First-principles data

Q: What does r2SCAN meta-GGA give for Zr9Mo4O3 (space group P63/mmc)?
A: The magnetic moment per atom is 0.0 Bohr magnetons per atom.

Task: estimate the r2SCAN meta-GGA result for the (112) surface of YVFe11 (space group Imm2).
Answer: surface energy σ 2.3 J/m^2

Task: estimate the r2SCAN meta-GGA result for Ti2NiSi2 (titanium nickel silicide) (space group C2/m, no. 12).
Answer: volume per atom 14 Å³/atom

Experimentally, Fe3 H9 O15 S2 (hydronium jarosite, R-3m) has a density of 3.01 g/cm³.
Task: estimate the r2SCAN+U+rVV10 result for Fe3 H9 O15 S2 (space group P1, no. 1).
Answer: calculated density 3.08 g/cm³ and decomposition energy (negative if stable) -3 meV atom⁻¹